DFT results

* FeCoMnNi (Pmmm), -1% [100] uniaxial strain: PBE computed VBM–CBM gap 0.0 eV
* Ru$_{3}$Rh$_{2}$NiAl$_{6}$ (Immm), strained +4.5% in shear between [001] and [100]: SevenNet-l3i5 (machine-learned potential) E(ε) − E(0) 5.300 meV atom⁻¹, τ 2.829 GPa
* AgSnAs (P4$_{2}$/mmc): PBEsol bulk modulus 51 GPa
* Ca$_{6}$N$_{2}$SbAs (Fm$\bar{3}$m), +2.4% isotropic strain within the (110) plane: HSE06@PBE computed VBM–CBM gap 1.5 eV
* ordered Zr$_{0.5}$Ti$_{0.5}$Si (Pmmm): r2SCAN cell volume per atom 16 Å3/atom
* NiAg$_{2}$Al$_{3}$ (P4/mmm): revTPSS D(E) averaged from about 0.2 eV below to about 0.2 eV above E$_{F}$ 0.279 states/eV per atom
* zinc germanium arsenide (P$\bar{4}$m2): rSCAN (remark: doubtful: it includes the strain energy of another functional's geometry) ΔE (vs. I$\bar{4}$2d phase) 28.58 meV atom⁻¹
* ordered Sn$_{0.5}$Ge$_{0.5}$ (Imm2), +2% isotropic strain within the (010) plane: r2SCAN computed VBM–CBM gap 0.0 eV